Calculated properties

formula, symmetry, system, theory, result
cubic BN (boron nitride), "F-43m, cubic", "hydrogen–carbon complex (H_i–C_B), C3v-symmetric defect, net charge +1", PBEsol at r2SCAN's lattice, "H-N bond distance at the defect in the 96-site cell with one k-point 1.062 Å; d(H···N) to the closest acceptor faced by the defect H (96-site supercell, 1 k-point) 2.022 Å; C-H bond distance at the defect in the 96-site cell with one k-point 1.243 Å"
hexagonal gallium nitride, -, "hydrogen–zinc complex (H_i–Zn_Ga), C3v-symmetric defect, net charge 0", RPBE at r2SCAN's lattice, d(H–N) at the defect 1.017 Å
β-silicon nitride, -, "hydrogen–vacancy complex (H_i–V_Si), Cs-symmetric defect, net charge -3", HSE06 at r2SCAN's lattice, d(H–N) at the defect 1.027 Å; d(H···N) from the defect H to the closest acceptor it faces 2.201 Å